a Ga vacancy with added 3 H near the interface of Al<sub>2</sub>O<sub>3</sub> on GaN(0001) (Al<sub>2</sub>O<sub>3</sub>/GaN interface 1, gallium-polar (0001) orientation of the GaN, 0.8 Å into the GaN) was studied in HISS (remark: one site in one model; the defect moves or rebonds away from this site; includes a wider rearrangement of the stack; an unsure charge correction; not checked against measurements), where its E<sub>b</sub> relative to 3 free H atoms (positive if bound), at fixed charge q = +4 equals 11.51 eV and its binding energy relative to 3 atomic H (positive if bound), Fermi level at the center of the GaN bandgap equals 13.92 eV.

a Ga vacancy with added 3 H near the interface of pseudomorphic Al0.25Ga0.75N on GaN(0001) (4.2 Å into the Al0.25Ga0.75N from interface 1, the Ga face, (0001), of GaN against Al0.25Ga0.75N) was studied in r2SCAN (remark: one site in one model; a broken-symmetry spin state; not checked against measurements), where its E<sub>b</sub> relative to 3 free H atoms (positive if bound), at fixed charge q = +1 equals 13.84 eV.